Computed values

compound, space group, system, functional, theoretical energy gap [eV], expt.
MgZr4Cu, P4/mmm, "(101) surface, 12.1 Å film", DFT-r2SCAN, 0.00, -
SrPb₂F₆, Immm, "(001) surface, 6.2-Å-thick slab", DFT-PBEsol, 3.96, -
Cs₂MgI₄, I4/mmm, -, WC, 2.72, -
BeZnCd₂SeTe₃, Cm, -, DFT-HSE06, 1.71, -
SrLaAgSe₃, P2₁/m, "(100) surface, 7.6-Å-thick slab", DFT-HSE06, 2.02, -
Zr₃RhCo₂Ga₃, -, "slab model of the (101̄0) surface, with a thickness of about 12 Å, orientation given in the ordered crystal's own axes", DFT-r2SCAN, 0.00, -
SrAgCrTe₃, P2₁/m, "(001) surface, 9.4-Å-thick slab", DFT-HSE06, 0.00, -
1T-calcium iodide, -, "nanosheet, 2 ML", GW (G₀W₀@PBEsol), 6.63, bulk CaI2 (P-3m1): band gap 6.0 eV
Cs₂PdS₂, Cmc2₁, -, HSE12+SOC, 2.59, -
La3SO3, R-3, -, optPBE-vdW, 0.30, -
Mg₅Pd₄In₄, I4/m, "(101) surface, 9.9-Å-thick slab", HISS, 0.00, -
IrPtSi, P4/nmm, -, rSCAN, 0.00, -